Calculated properties

Crystal & Space group & Theory & Result \\
\hline
Ba$_{2}$Bi$_{2}$O$_{5}$ & P2$_{1}$/c & DFT-r2SCAN & electron occupation of the 2p subshell per oxygen atom 5.2; VBM-referenced center of mass of the occupied O 2p partial DOS -2.02 eV \\
Hf$_{4}$BSe$_{5}$ & C2/m & DFT-r2SCAN & volume-specific absorption cross-section σ$_{abs}$/V of a small sphere in H₂O (400–700 nm) 15 μm²/μm³; volume-specific absorption cross-section σ$_{abs}$/V of a small sphere in H₂O (700–1350 nm) 3.3 μm²/μm³ \\
Ca$_{2}$GaNbO$_{6}$ & C2/m & DFT-r2SCAN & magnitude of e²qQ/h at the Ga site 4.08 MHz; highest-frequency Ga NQR line 2.31 MHz; principal EFG component V$_{zz}$ at the Nb site 1.82 ×10²¹ V/m²; η of the EFG at Nb 0.87; magnitude of e²qQ/h at the Nb site 14.1 MHz; highest-frequency Nb NQR line 2.20 MHz \\
Mg$_{14}$NiVO$_{16}$ & P4/mmm & r2SCAN+U & bulk/shear modulus ratio 1.30; longitudinal wave velocity 9.40 km s⁻¹; transverse acoustic velocity 5.80 km s⁻¹; Debye sound velocity v$_{D}$ 6.40 km s⁻¹; Debye temperature θ$_{D}$ 904 K; theoretical minimum κ$_{L}$ 2.6 W m-1 K-1 \\
HfRhIr$_{2}$ & P4/mmm & DFT-r2SCAN & elastic tensor component C$_{11}$ 426 GPa; elastic tensor component C$_{12}$ 193 GPa; elastic tensor component C$_{13}$ 218 GPa; elastic tensor component C$_{33}$ 408 GPa; elastic tensor component C$_{44}$ 202 GPa; elastic tensor component C$_{66}$ 198 GPa \\
SrAg$_{3}$In$_{3}$ & Pmmn & DFT-r2SCAN & optical dielectric constant (real part, 633 nm) -13; ε$_{2}$ at 633 nm 15 \\
TiNbMn$_{4}$ & R3m & DFT-r2SCAN & R at λ = 450 nm 54 %; R at λ = 550 nm 60 %; R at λ = 633 nm 59 %; R at λ = 650 nm 59 % \\
CaAg$_{2}$Au & P2$_{1}$/c & DFT-r2SCAN & plasma energy 4.04 eV; rms band velocity at the Fermi level 6.47 ×10⁵ m/s; product of electrical resistivity ρ and carrier mean free path λ 20.4 ×10⁻¹⁶ Ω m²; ħω_p,min 3.46 eV; maximum plasma frequency 4.75 eV; best-axis ρλ 14.9 ×10⁻¹⁶ Ω m² \\